First-principles data

1. monoclinic O2Zr, Hf-for-Zr substitution adjacent to a Ge-for-Zr substitution, charge -1, spin 1/2, about C1 symmetry, nucleus: Zr with 7 O at 2.04 to 2.28 Å, 3.65 Å from the atom with the most spin: HSE06 hybrid DFT (remark: this charge is never the stable one; the isotropic part is numerically unsure by about 3 MHz; the isotropic part lacks core polarization) ⁹¹Zr isotropic hyperfine coupling constant -7.09 MHz